Calculated properties

| compound | symmetry | functional | single-crystal elastic constant C44 [GPa] | highest phonon frequency at q = 0 for the cell used in the calculation [1/cm] | Poisson's ratio (Voigt–Reuss–Hill average) | longitudinal acoustic velocity (polycrystalline average) [km s⁻¹] | polycrystalline transverse sound velocity [km s⁻¹] | Debye temperature from elastic constants [K] |
|---|---|---|---|---|---|---|---|---|
| tetragonal K₂MgGeS₄ | I4̄2m, No. 121 | DFT (PBEsol) | 11.38 | 391.8 | 0.264 | 4.239 | 2.401 | 278.7 |